formula  space group  system  functional  remark  highest zone-center phonon [cm-1]
scheelite LuNbO4  I41/a  -  SevenNet-0+D3(BJ) (machine-learned potential)  without LO-TO splitting  771
MgBiO3  R-3  under biaxial strain of -2% in the (10-10) plane  MACE-MPA-0 (machine-learned potential)  without LO-TO splitting  597
Y4GaN5  C2/m  -  PET-OMat-S (machine-learned potential)  without LO-TO splitting  546
SnZnSe2  R3m  at 1 GPa  r2SCAN+D3(BJ)  without LO-TO splitting  252
HgSnSe  Cmme  under biaxial strain of -2% in the (001) plane  DFT (LDA)  without LO-TO splitting  128
ordered Sc0.6Al0.4N  R-3m  +3% biaxial strain parallel to (0001), zero out-of-plane strain  DFT-r2SCAN  without LO-TO splitting  708
Rb3LuCl6  R-3  -  r2SCAN+D3(BJ)-ATM  without LO-TO splitting  277
CuAl2PSe2  I-4m2  -  PET-OMat-S (machine-learned potential)  without LO-TO splitting  423
PdCu2Sn2  P-6m2  -  DFT-PBEsol  without LO-TO splitting  231
Ti2TaAl5  I4/mmm  -  EAM (force field)  without LO-TO splitting  285
Cd3Hg3S2Se4  P3m1  -  DFT-PBEsol  without LO-TO splitting  270
InAuI2  C2/m  -  B1WC  without LO-TO splitting  199
V2B3  Cmcm  +3% uniaxial deformation along [100], cell otherwise fixed  DFT-r2SCAN  without LO-TO splitting  922
Rb2Ag2SeTe  P-6m2  -  DFT-HSE06  without LO-TO splitting  154
WAg5  R32  -  DFT-PBEsol  without LO-TO splitting  184
CuTi2As3  P-4m2  -  DFT-HSE06  without LO-TO splitting  298
CsNa2P  Pmmn  -  PET-OMAD-S (machine-learned potential)  without LO-TO splitting  224
La2PtSe  R-3m  -  PET-OMat-S (machine-learned potential)  without LO-TO splitting  136
MgRh5  R32  -  DFT-HSE06  without LO-TO splitting  331
infinite-layer LaNiO2  -  under biaxial strain of -2.4% in the (001) plane  DFT-HSE06  doubtful; without LO-TO splitting  631
RbCuS  P6_3/mmc  -  vdW-DF-cx  without LO-TO splitting  263
ordered Hg0.25Mg0.75S  R3m  -  DFT-r2SCAN  without LO-TO splitting  394
Sn3ZnO4  Amm2  under biaxial strain of -3% in the (001) plane  MACE-MPA-0+D3(BJ) (machine-learned potential)  without LO-TO splitting  542
Ga4Al3PAs6  R3m  +3% uniaxial strain along [0001], other dimensions held  DFT-r2SCAN  without LO-TO splitting  396